DFT results

Task: estimate the DFT (r2SCAN) result for AlMgCaBa (space group F-43m, No. 216).
Answer: ε2^inter(0.5 eV) 46, ε2^inter(0.75 eV) 28, ε2^inter(1 eV) 23, ε2^inter(1.25 eV) 18, ε2^inter(1.5 eV) 20 and ε2^inter(2 eV) 19

Q: What does DFT (r2SCAN) give for SnZnAg6 (space group Amm2, No. 38)?
A: The ε2^inter(0.5 eV) is 89, the ε2^inter(0.75 eV) is 45, the ε2^inter(1 eV) is 32, the ε2^inter(1.25 eV) is 27, the ε2^inter(1.5 eV) is 27 and the ε2^inter(2 eV) is 12.

Task: estimate the DFT (r2SCAN) result for Ag4Mg (space group Immm, No. 71).
Answer: ε2^inter(3 eV) 3.0 and ε2^inter(5 eV) 3.4

Q: What does DFT (r2SCAN) give for AlAuHf2 (space group P4/mmm, No. 123)?
A: The ε2^inter(3 eV) is 12 and the ε2^inter(5 eV) is 8.1.

Task: estimate the DFT (r2SCAN) result for In2Rh3Ba (space group P6/mmm, No. 191).
Answer: ε2^inter(0.5 eV) 21, ε2^inter(0.75 eV) 47, ε2^inter(1 eV) 39, ε2^inter(1.25 eV) 23, ε2^inter(1.5 eV) 14 and ε2^inter(2 eV) 13

Task: estimate the DFT (r2SCAN) result for PdRu2La5 (space group I4/mcm, No. 140).
Answer: ε2^inter(0.5 eV) 101, ε2^inter(0.75 eV) 60, ε2^inter(1 eV) 49, ε2^inter(1.25 eV) 35, ε2^inter(1.5 eV) 30 and ε2^inter(2 eV) 24

Task: estimate the DFT (r2SCAN) result for InIr2Si2 (space group I4/mmm, No. 139).
Answer: ε2^inter(0.5 eV) 50, ε2^inter(0.75 eV) 39, ε2^inter(1 eV) 32, ε2^inter(1.25 eV) 23, ε2^inter(1.5 eV) 13 and ε2^inter(2 eV) 10

Q: What does DFT (r2SCAN) give for GaSc6As2 (space group P-62m, No. 189)?
A: The ε2^inter(3 eV) is 9.2 and the ε2^inter(5 eV) is 8.2.

Task: estimate the DFT (r2SCAN) result for SnInLa6 (space group P4/mmm, No. 123).
Answer: ε2^inter(3 eV) 10 and ε2^inter(5 eV) 6.3

Q: What does DFT (r2SCAN) give for ordered Hf0.75Zr0.25Zn (space group P4/mmm, No. 123)?
A: The ε2^inter(3 eV) is 14 and the ε2^inter(5 eV) is 7.3.

Task: estimate the DFT (r2SCAN) result for Pd6Cu2Sn (space group C2/m).
Answer: ε2^inter(0.5 eV) 78, ε2^inter(0.75 eV) 73, ε2^inter(1 eV) 52, ε2^inter(1.25 eV) 40, ε2^inter(1.5 eV) 30 and ε2^inter(2 eV) 19

Task: estimate the DFT (r2SCAN) result for GaZn5 (space group P-62m, No. 189).
Answer: ε2^inter(3 eV) 14 and ε2^inter(5 eV) 1.8

Task: estimate the DFT (r2SCAN) result for Zn6Hf6O (space group Fd-3m, No. 227).
Answer: ε2^inter(0.5 eV) 66, ε2^inter(0.75 eV) 38, ε2^inter(1 eV) 36, ε2^inter(1.25 eV) 32, ε2^inter(1.5 eV) 22 and ε2^inter(2 eV) 22

Q: What does r2SCAN+rVV10 give for Sb3O2S2 (space group C2/m, No. 12)?
A: The ε2^inter(0.5 eV) is 4.2, the ε2^inter(0.75 eV) is 3.7, the ε2^inter(1 eV) is 4.9, the ε2^inter(1.25 eV) is 4.8, the ε2^inter(1.5 eV) is 3.9 and the ε2^inter(2 eV) is 4.1.

Q: What does DFT (r2SCAN) give for Ni5MgSc4 (space group P4/mmm, No. 123)?
A: The ε2^inter(3 eV) is 13 and the ε2^inter(5 eV) is 9.8.

Task: estimate the DFT (r2SCAN) result for Mn4WNb (space group F-43m, No. 216).
Answer: ε2^inter(3 eV) 22 and ε2^inter(5 eV) 12

Task: estimate the DFT (r2SCAN) result for W3Ti (space group P4/mmm, No. 123).
Answer: ε2^inter(0.5 eV) 55, ε2^inter(0.75 eV) 35, ε2^inter(1 eV) 25, ε2^inter(1.25 eV) 23, ε2^inter(1.5 eV) 23 and ε2^inter(2 eV) 24

Task: estimate the DFT (r2SCAN) result for MgBaGe (space group P4/nmm, No. 129).
Answer: ε2^inter(3 eV) 18 and ε2^inter(5 eV) 5.1

Q: What does DFT (r2SCAN) give for Ir2Hf2Mg (space group P4/mbm, No. 127)?
A: The ε2^inter(0.5 eV) is 55, the ε2^inter(0.75 eV) is 33, the ε2^inter(1 eV) is 25, the ε2^inter(1.25 eV) is 18, the ε2^inter(1.5 eV) is 17 and the ε2^inter(2 eV) is 15.

Task: estimate the DFT (r2SCAN) result for Ni2RhZn3 (space group Cmmm).
Answer: ε2^inter(0.5 eV) 32, ε2^inter(0.75 eV) 36, ε2^inter(1 eV) 36, ε2^inter(1.25 eV) 29, ε2^inter(1.5 eV) 25 and ε2^inter(2 eV) 18

Task: estimate the DFT (r2SCAN) result for TcWTi (space group Cmcm, No. 63).
Answer: ε2^inter(0.5 eV) 31, ε2^inter(0.75 eV) 23, ε2^inter(1 eV) 25, ε2^inter(1.25 eV) 29, ε2^inter(1.5 eV) 27 and ε2^inter(2 eV) 33

Task: estimate the DFT (r2SCAN) result for Cu3Ge (space group I4/mmm, No. 139).
Answer: ε2^inter(0.5 eV) 106, ε2^inter(0.75 eV) 62, ε2^inter(1 eV) 28, ε2^inter(1.25 eV) 16, ε2^inter(1.5 eV) 15 and ε2^inter(2 eV) 10

Task: estimate the DFT (r2SCAN) result for CuNdGe2 (space group Cmcm, No. 63).
Answer: ε2^inter(0.5 eV) 89, ε2^inter(0.75 eV) 45, ε2^inter(1 eV) 38, ε2^inter(1.25 eV) 30, ε2^inter(1.5 eV) 31 and ε2^inter(2 eV) 22

Task: estimate the DFT (r2SCAN) result for CaTi2Al20 (space group Fd-3m).
Answer: ε2^inter(3 eV) 17 and ε2^inter(5 eV) 6.6